Formula	Space group	System	Functional	Remark	Result
WMo2ReS8	P3m1	-	LDA	-	density of states N(E) averaged over approximately E<sub>F</sub> ± 0.4 eV 0.258 states/eV per atom; highest spin magnetic moment among all atomic sites 0.000 Bohr magnetons
cubic CuNi<sub>2</sub>O<sub>4</sub>	Fd-3m	-	PBEsol	doubtful: a missing or small moment may come from starting with too little spin, or none	density of states N(E) averaged over approximately E<sub>F</sub> ± 0.4 eV 0.585 states/eV per atom
colquiriite-type LiCaCrF<sub>6</sub>	-	-	PBEsol	-	highest spin magnetic moment among all atomic sites 2.353 Bohr magnetons
orthorhombic GaBO<sub>2</sub>S	Ima2	-	HSE06@PBE	-	calculated direct band gap 3.385 eV
rhombohedral SrFe<sub>2</sub>HfO<sub>6</sub>	R32	-	WC	not the ground state	net spin moment 0.7 μB/atom
WZrS<sub>4</sub>	-	nanosheet	PBEsol	-	workfunction 5.3 eV
Ga2SeS	P63mc	+2% uniaxial strain along [1-100], other dimensions held	PBE+D3(BJ)	-	harmonic mean of the directional hole effective masses 0.310 m_0; energy difference ΔE with respect to the unstrained lattice 2.520 meV/atom; σ (uniaxial, tension positive) 1.922 GPa
trigonal HfPt<sub>2</sub>Se<sub>6</sub>	P-3m1	+0.5% uniaxial strain along [1-100]	PBE+D3(BJ)	-	density of states N(E) averaged over approximately E<sub>F</sub> ± 0.2 eV 0.131 states/eV per atom; energy difference ΔE with respect to the unstrained lattice 0.202 meV/atom; σ (uniaxial, tension positive) 0.605 GPa
orthorhombic CsAuCuCl<sub>3</sub>	Ama2	+0.8% uniaxial strain along [100]	PET-MAD-S 1.6 (machine-learned potential)	-	energy difference ΔE with respect to the unstrained lattice 0.157 meV/atom; σ (uniaxial, tension positive) 0.213 GPa
tetragonal NiAgIn<sub>4</sub>	I422	-	SevenNet-0 (machine-learned potential)	-	atomic volume 21 Å3/atom
tetragonal Pb<sub>2</sub>AlTaO<sub>6</sub>	P4/mmm	-	r2SCAN	doubtful	electron effective mass 0.44 m_0
hexagonal Ti (titanium)	P6/mmm	+2% biaxial strain in the (10-10) plane	MEAM (force field)	-	energy difference ΔE with respect to the unstrained lattice 6.712 meV/atom; mean in-plane stress (negative in compression) 3.240 GPa
rhombohedral Cd<sub>2</sub>AsI	R3m	-	PBE+D3(BJ)	-	atomic volume 33 Å3/atom
InGaAl2N4	P-42m	+1.6% uniaxial strain along [001], other dimensions held	LDA	-	calculated direct band gap 1.863 eV
Cu2ClBr	P3m1	-	PBEsol	-	bulk modulus 57 GPa
tetragonal Sr<sub>2</sub>ZrTiO<sub>6</sub>	I4/m	-2.25% uniaxial strain along [110]	PET-MAD-S 1.6+D3(BJ) (machine-learned potential)	-	energy difference ΔE with respect to the unstrained lattice 5.618 meV/atom; σ (uniaxial, tension positive) -6.352 GPa
rhombohedral Ba<sub>2</sub>MgB<sub>6</sub>O<sub>12</sub>	R-3	at 1.5 GPa	HSE06@PBE	-	calculated direct band gap 7.442 eV
rhombohedral Cd<sub>3</sub>ZnSeTe<sub>3</sub>	R3m	at 0.5 GPa	r2SCAN	-	volume strain ε<sub>V</sub> -1.065 %
rhombohedral Mg<sub>5</sub>Eu<sub>6</sub>C	R-3c	-	PBE+U	-	lattice parameter along the a axis 7.897 Å; unit cell dimension c 45.51 Å
hexagonal HfCoGa	P-62m	-	PBEsol	-	density of states N(E) averaged over approximately E<sub>F</sub> ± 0.2 eV 0.679 states/eV per atom
trigonal In<sub>6</sub>PAs<sub>3</sub>Sb<sub>2</sub>	P3m1	-1.2% biaxial strain in the (0001) plane	PET-MAD-S 1.6 (machine-learned potential)	-	energy difference ΔE with respect to the unstrained lattice 2.679 meV/atom; mean in-plane stress (negative in compression) -1.230 GPa
tetragonal ordered Ga<sub>0.5</sub>Al<sub>0.5</sub>As	P-4m2	on the lattice of GaAlP2	PBE	-	low-frequency dielectric constant 12
triclinic CaCo<sub>2</sub>Si<sub>2</sub>O<sub>8</sub>	P1	-	PBE+U	-	lattice parameter along the a axis 5.252 Å; lattice parameter b 5.273 Å; unit cell dimension c 7.761 Å
alpha-Ga<sub>4</sub>GeO<sub>8</sub>	-	+4.5% shear strain between [010] and [001]	HSE06@PBE	-	calculated direct band gap 4.091 eV